Computed values

With DFT-LDA, we obtain for monoclinic GaTaAs [C2, #5] a density of states within about 0.2 eV of the Fermi level of 0.420 states/eV per atom.

With r2SCAN+rVV10, we obtain for zirconium sulfocarbide MAX phase(11-20) [P6₃/mmc, #194] (3.4 Å film) a density of states within about 0.2 eV of the Fermi level of 0.593 states/eV per atom.

With DFT (PBEsol), we obtain for trigonal CuAuSb₂ [P-3m1, #164] a density of states within about 0.2 eV of the Fermi level of 0.423 states/eV per atom and a mean Fermi velocity of 8.125 10⁵ m/s.

With DFT-LDA, we obtain for orthorhombic Cu₄Pt(001) [Immm, #71] (6.6 Å film) a density of states within about 0.2 eV of the Fermi level of 0.446 states/eV per atom.

With r2SCAN meta-GGA, we obtain for tetragonal iron monoselenide [P4/nmm, #129] (remark: doubtful) a density of states within about 0.2 eV of the Fermi level of 0.722 states/eV per atom and a mean Fermi velocity of 2.481 10⁵ m/s.

Calculations on rutile-type iridium(IV) oxide(110) (12.8 Å film) with DFT (PBE) yield a density of states within about 0.2 eV of the Fermi level of 0.639 states/eV per atom.

With DFT-LDA, we obtain for rhombohedral nickel monogermanide(11-20) [R-3m, #166] (9.8 Å film) a density of states within about 0.2 eV of the Fermi level of 0.556 states/eV per atom.

With rev-vdW-DF2, we obtain for monoclinic TaHfSe₂Te₂ [Pm, #6] a density of states within about 0.2 eV of the Fermi level of 0.460 states/eV per atom.

With r2SCAN meta-GGA, we obtain for the (001) surface of PtPd2 [I4/mmm] (17.8 Å film) a density of states within about 0.2 eV of the Fermi level of 1.856 states/eV per atom.

With optB88-vdW, we obtain for rhombohedral elemental bismuth (remark: doubtful) a density of states within about 0.2 eV of the Fermi level of 0.074 states/eV per atom.

With DFT (PBE), we obtain for orthorhombic Sn₂CuPd(010) [Pnnm, #58] (14.1 Å film) (remark: doubtful) a density of states within about 0.2 eV of the Fermi level of 0.514 states/eV per atom.

With r2SCAN meta-GGA, we obtain for orthorhombic IrRu₂(100) [Immm, #71] (8.1 Å film) a density of states within about 0.2 eV of the Fermi level of 1.305 states/eV per atom.

With DFT-LDA, we obtain for a (001) thin film of ZnMg₂ (about 10 Å thick ({0001} on the underlying hexagonal axes), with Cd for the outermost Mg) (remark: doubtful) a density of states within about 0.2 eV of the Fermi level of 0.395 states/eV per atom.

Calculations on a (110) thin film of iron rhodium (about 11 Å thick) with DFT (PBEsol) yield a density of states within about 0.2 eV of the Fermi level of 0.866 states/eV per atom, a spin polarisation near the Fermi level of -64.04 % and a largest spin moment on one atom of 3.244 μB.

Calculations on cubic elemental tantalum(001) [Im-3m, #229] (13.1 Å film) with DFT (PBEsol) yield a density of states within about 0.2 eV of the Fermi level of 0.963 states/eV per atom.

Calculations on a 2D sheet of CdI2-type iron dibromide [P-3m1, #164] (3 layers) with DFT-LDA yield a density of states within about 0.2 eV of the Fermi level of 1.258 states/eV per atom, a spin polarisation near the Fermi level of -100 % and a largest spin moment on one atom of 3.329 μB.